First-principles data

formula & space group & system & method & mean isomer shift against CaSnO3 or SnO2 [mm/s] \\
\hline
La3Mn2Sn7 & Cmmm & 119Sn Mössbauer parameters & r²SCAN & 2.11 \\
Lu5Sn3O & I4/mcm & 119Sn Mössbauer parameters & r²SCAN & 1.73 \\